B₃N₂As (space group I4̄m2) by r2SCAN+rVV10 => volume 8.2 Å³ per atom